Calculated properties

monoclinic HfO₂(001) after amination, with bridge-bonded NH₂ at 3.8 nm⁻² and bridge-bonded OH at 3.8 nm⁻², surface Hf atom (bonded to 6 O; 1.7 Å below the adsorbate-free surface's top heavy atom) beside reacted SiMe3Cl (split into C3H9Si (on N) and Cl (on Hf)), coverage 0.95 per nm²; r2SCAN on r2SCAN+rVV10 geometries (remark: the surface is metastable, as it has a lower form; other products may be lower); Q_Bader of Hf (ground state) 2.62 e; q_Bader(Hf) with the core hole (hole charge included) 2.77 e